First-principles data

Crystal; Case; Theory; Remark; Result
Mo(110)-(2×1)-O (θ = 1/2, 3-fold hollow sites); "surface Mo atom (bonded to O and 10 Mo, and to O of the adsorbate; 1.0 Å below the adsorbate-free surface's top heavy atom) beside intact adsorbed benzaldehyde, surface coverage 0.89 nm⁻²"; PBEsol ΔSCF on r²SCAN+rVV10 geometries; its lab check passed, but had no case like this; "Mo 3d5/2 core-level binding energy relative to E_F (calibrated against one experimental peak) 228.22 eV; Mo 3d5/2 binding energy shift relative to the substrate peak 0.33 eV"
Si(100)-(2×1) with every dimer capped by one NH2 and one H, the NH2 groups aligned on one side of the row; Mo atom (bonded to 2 O and 2 Cl, and to 2 N of the surface) of intact adsorbed MoO2Cl2, surface coverage 0.85 nm⁻²; r²SCAN ΔSCF on r²SCAN+rVV10 geometries; "its lab check passed, but had no case like this; its calibration, in a metal, may not carry over; at best metastable, as a reacted form is lower; less sure, as electrons probably drifted into a level that the hole pulls down; functionals disagree widely; less sure for a transition metal in a compound"; molybdenum 3d5/2 ionisation energy referred to the adsorbate-free surface's vacuum level after calibration against a single measured line 235.50 eV
amorphous SiO2 bearing 4.1 OH groups per square nanometer; "Mo atom (in C8H18MoN2; bonded to 2 N, and to 2 O of the surface) of the adsorbed product of the step O-H* + O-Mo(NtBu)2(NMe2)* → (O)2Mo(NtBu)2* + HNMe2 (earlier: Mo(NtBu)2(NMe2)2 binds at O-H and loses NMe2 as HNMe2), surface coverage 0.69 nm⁻²"; r²SCAN ΔSCF on r²SCAN+rVV10 geometries; "its lab check passed, but had no case like this; one small patch, and a learned potential made the glass; the surface is metastable, as it has a lower form; its calibration, in a metal, may not carry over; the product may have lower forms; less sure for a transition metal in a compound"; molybdenum 3d5/2 ionisation energy referred to the adsorbate-free surface's vacuum level after calibration against a single measured line 236.82 eV